crystal, space group, case, theory, density of electronic states g(E) within roughly 0.4 eV on either side of the Fermi level [states/eV per atom]
tetragonal ZrNiGe2, #129, "neutral Zr vacancy (VZr), supercell size: 32 atoms", DFT-PBEsol, 0.612
AlB2-type magnesium diboride, -, "Bi-for-Mg substitution (BiMg), Bi doping level: 6.25%", HSEsol, 0.168